Computed values

At the r2SCAN level, substitutional Sb on the Pt site at the (111) intrinsic stacking fault in cubic platinum [#225] shows a Bader charge of Sb at the site nearest the fault plane of 1.10 e, a shortest interatomic distance from Sb at the site adjacent to the fault plane (closest site) of 2.802 Å, a Bader charge of Sb far from the fault of 1.14 e, a Sb nearest-neighbour distance far from the fault plane of 2.795 Å and a relaxation volume Ω_rel in the bulk-like region distant from the fault of 4.3 Å3.

According to r2SCAN, Sb replacing Ag at the peak of the γ-surface path for a 1/6[11-2] displacement on (111) in cubic elemental silver [#225] has a Bader charge of Sb at the site nearest the fault plane of 0.02 e, a shortest interatomic distance from Sb at the site adjacent to the fault plane (closest site) of 2.892 Å, a Bader charge of Sb far from the fault of 0.03 e, a Sb nearest-neighbour distance far from the fault plane of 2.949 Å and a relaxation volume Ω_rel in the bulk-like region distant from the fault of 8.1 Å3.

At the r2SCAN+rVV10 level, one Sb atom on ideal, vacancy-free freestanding monolayer graphene (at its adsorption site) shows a Sb Bader charge of 0.02 e, a local magnetic moment on the Sb atom from Hirshfeld partitioning of 2.87 Bohr magnetons, a net spin magnetization of 3 Bohr magnetons and a closest Sb–C distance of 3.89 Å.

At the r2SCAN+rVV10 level, one Sb atom on free-standing monolayer 1H-MoS2 with a vacancy of one Mo and all its six S neighbours (where it lands) shows a Sb Bader charge of -0.47 e, a local magnetic moment on the Sb atom from Hirshfeld partitioning of 0.03 Bohr magnetons, a net spin magnetization of 1 Bohr magnetons and a closest Sb–Mo distance of 2.96 Å.